Simulation summary

With revPBE, we obtain for the (110) surface of B2 ScCu (Pm-3m) (18.5 Å film) (remark: doubtful: it includes the strain energy of another functional's geometry) a surface energy of 1.2 J/m².

Calculations on a (100)-oriented surface of ferroelectric orthorhombic HfO$_{2}$ (5.2 Å film) with MACE-MPA-0 (machine-learned potential) yield a surface energy of 0.9 J/m².

Calculations on a (101)-oriented surface of Zr$_{2}$Al (I4/mcm, No. 140) (12.7 Å film) with r²SCAN yield a surface energy of 1.8 J/m².

With PBE, we obtain for a (010)-oriented surface of W$_{3}$MoSi$_{8}$ (Immm, No. 71) (3.9 Å film) a surface energy of 2.4 J/m².

Calculations on a (0001)-oriented surface of hcp Ag (12.0 Å film) with r²SCAN (remark: doubtful: it includes the strain energy of another functional's geometry) yield a surface energy of 0.9 J/m². As measured, Ag (Fm-3m) has a mean surface energy of 1.14 J/m² (crystal-vapour).

With PET-OMat-S (machine-learned potential), we obtain for a (10$\bar{1}$0)-oriented surface of wurtzite CdSe (P6$_{3}$mc, No. 186) (3.7 Å film) a surface energy of 0.2 J/m².

With PET-OMAD-S (machine-learned potential), we obtain for a (001)-oriented surface of ZnBi (Pbca, No. 61) (4.1 Å film) a surface energy of 0.3 J/m².

Calculations on a (100)-oriented surface of TiWO$_{4}$ (I$\bar{4}$m2, No. 119) (3.9 Å film) with r²SCAN yield a surface energy of 0.9 J/m².

With r²SCAN, we obtain for a (110)-oriented surface of GeSiO$_{4}$ (C222$_{1}$, No. 20) (5.0 Å film) a surface energy of 0.7 J/m².

With BLYP, we obtain for a (100)-oriented surface of HfGeO$_{4}$ (Cmmm, No. 65) (16.5 Å film) (remark: doubtful: it includes the strain energy of another functional's geometry) a surface energy of 0.7 J/m².

With PBE, we obtain for a (11$\bar{2}$0)-oriented surface of AlB2-type CaGa$_{2}$ (6.5 Å film) a surface energy of 0.9 J/m².

With MACE-MPA-0 (machine-learned potential), we obtain for a (11$\bar{2}$0)-oriented surface of Ge$_{3}$C (P$\bar{6}$m2, No. 187) (9.0 Å film) a surface energy of 0.2 J/m².

With PET-OMat-S (machine-learned potential), we obtain for a (111)-oriented surface of L12 PdPt$_{3}$ (11.4 Å film) a surface energy of 1.5 J/m².

Calculations on a (010)-oriented surface of CuAuTe (Cmcm, No. 63) (13.3 Å film) with MACE-MPA-0 (machine-learned potential) yield a surface energy of 0.2 J/m².

With PET-OMAD-S (machine-learned potential), we obtain for the (100) surface of Hf2TaC3 (C2/m) (20.4 Å film) a surface energy of 1.9 J/m².

Calculations on a (110)-oriented surface of CsCl-type RuSi (Pm$\bar{3}$m, No. 221) (6.2 Å film) with PW91 (remark: doubtful: it includes the strain energy of another functional's geometry) yield a surface energy of 1.7 J/m².